Calculated properties

formula & symmetry & functional & result \\
\hline
KRaYB$_{6}$O$_{12}$ & No. 146 & DFT-r2SCAN & electron effective mass m* 0.54 m_0 \\
Fe7Co2 & P-3m1 & DFT-r2SCAN & ρλ along the worst axis 12.1 ×10⁻¹⁶ Ω m²; spin polarization of the current 68 % \\
La2PdS3 & C2/c & r²SCAN+rVV10 & occupied S 3p band center relative to the valence band maximum -2.88 eV \\
Tl6Te3S & C2/m & r²SCAN+rVV10 & interband imaginary permittivity ε″ at 3 eV 19; interband imaginary permittivity ε″ at 5 eV 6.3 \\